Simulation summary

| Crystal | Symmetry | Case | Theory | Remark | Result | experiment |
|---|---|---|---|---|---|---|
| C₃H₃ClN₂O₃ | No. 11 | - | rVV10 | - | B_0 13 GPa | - |
| alpha′-CoFe | - | under uniaxial strain of +1.6% in the [001] direction | HSE12s | - | magnetic moment 2.50 μB/atom | unstrained CoFe (ordered CsCl type, Pm-3m): saturation moment per atom 2.5 μB (298 K, atomically ordered, approximate value) |
| CrZrN2 | C2/m | spins parallel | SOGGA | - | mean density of states in a window of roughly ±0.4 eV centred on E_F 0.322 states/eV per atom; spin polarization ratio near the Fermi energy -25.76 %; maximum local spin moment 2.211 μB | - |
| A15 Cr₃Ge | - | under uniaxial strain of -1% in the [111] direction | LDA | - | mean density of states in a window of roughly ±0.2 eV centred on E_F 0.747 states/eV per atom | - |
| VSeS | Pm | - | BEEF-vdW | - | magnetic moment 0.25 μB/atom | - |
| Co2SiGe | Cm | - | r2SCAN | - | mean atomic volume 12.2 A^3/atom | - |
| CClN | Pmmn | - | mBEEF | doubtful | direction-averaged hole mass m_h (harmonic mean) 4.409 m_0 | - |
| Ta₈In intermetallic | No. 139 | - | AM05 | - | computed band gap 0.00 eV | - |